DFT results

1. pyridine adsorbed on bare WC(0001), ending in W, coverage 1.14 per nm², intact: r2SCAN+rVV10 shortest adsorbate–surface C–W distance 2.22 Å, shortest adsorbate–surface N–W distance 2.05 Å, largest C-N bond length change upon adsorption 0.059 Å, largest change in C-C bond length on adsorption 0.054 Å, largest C-H bond length change upon adsorption 0.011 Å